MACE-MPA-0 (machine-learned potential) gives Bi substituting for Sn in TiSn3S7Se (R3m) (1 in 6) a substitution energy of 0.85 eV.

DFT (PBEsol) predicts that Zn substituting for Be in BeAg2SnSe4 (I-42m) (1 in 4) has a substitution energy of 0.14 eV.

SCAN+rVV10 gives a substitutional tantalum impurity at the zirconium site (8-fold site) in Mn5Si3-type Zr5Si3 (P63/mcm) (site fraction 1/20) (remark: doubtful: it includes the strain energy of another functional's geometry) a substitution energy of 0.42 eV.

hybrid DFT (HSE06) gives a substitutional cadmium impurity at the zinc site (next to 4 Mg and 8 Pt) in Mg1 Pt4 Zn3 (I4/mmm) (site fraction 1/15) a substitution energy of 0.63 eV.

r²SCAN+SOC gives Al substituting for Zn in MgCdZn2Te4 (Amm2) (1 in 8) (remark: doubtful: it includes the strain energy of another functional's geometry) a substitution energy of 1.30 eV.

r²SCAN+rVV10 gives a substitutional zirconium impurity at the niobium site (next to 12 Co and 4 Nb) in Co8 Nb3 Ti1 (P3m1) (site fraction 1/9) (remark: doubtful: it includes the strain energy of another functional's geometry) a substitution energy of -0.16 eV.

hybrid DFT (HSE06) gives a substitutional tellurium impurity at the sulfur site (site 1 of 5) in 15R-ZnS (site fraction 1/15) (remark: doubtful: it includes the strain energy of another functional's geometry) a substitution energy of 1.12 eV.

r²SCAN+D3(BJ) predicts that a substitutional hafnium impurity at the tin site (site 2 of 2) in S2 Sn1 (R-3m) (site fraction 1/12) has a substitution energy of -3.30 eV.

DFT (r2SCAN) predicts that Ta substituting for Hf in CrHfAs2 (P-3m1) (1 in 8) has a substitution energy of 1.35 eV.

optB86b-vdW predicts that a substitutional tungsten impurity at the vanadium site in Al5 V4 (I4/mmm) (site fraction 1/12) (remark: doubtful: it includes the strain energy of another functional's geometry) has a substitution energy of 0.45 eV.

hybrid DFT (HSE06) predicts that a substitutional vanadium impurity at the hafnium site in Ge1 Hf4 Si1 (P4/mcc) (site fraction 1/16) has a substitution energy of 1.18 eV.

TM gives a substitutional hafnium impurity at the strontium site in Ca1 In1 N1 Sr2 (P4/mmm) (site fraction 1/12) (remark: doubtful: it includes the strain energy of another functional's geometry) a substitution energy of -1.21 eV.

DFT (PBEsol) predicts that a substitutional iodine impurity at the selenium site in Mn1 Nb3 Se6 (P6322) (site fraction 1/24) has a substitution energy of 0.75 eV.

BEEF-vdW gives a substitutional tantalum impurity at the manganese site in Mn1 Sn2 (I4/mcm) (site fraction 1/8) (remark: doubtful: it includes the strain energy of another functional's geometry) a substitution energy of 0.05 eV.

MS2 predicts that a substitutional germanium impurity at the aluminum site (site 1 of 3) in Al3 Ga3 P5 Sb1 (Cm) (site fraction 1/9) (remark: doubtful: it includes the strain energy of another functional's geometry) has a substitution energy of 2.40 eV.

DFT (PBEsol) gives Pd substituting for As in Cu3AsS4 (Pmn21) (1 in 4) a substitution energy of 0.37 eV.